{"compound": "Ga2Al4P3As3", "space_group": "Pm", "system": "-1.5% biaxial strain in the (001) plane", "method": "DFT (r2SCAN)", "longest Al bond length in the first coordination shell [Å]": 2.451, "strain along the (001) plane normal [%]": 0.714}